Calculations on triclinic Al4 Ga1 In2 O12 Sc1 [P1] with r²SCAN yield an energy of mixing from InGaAl2O6 and InScAl2O6 in the Cm structure of 13.09 meV/atom.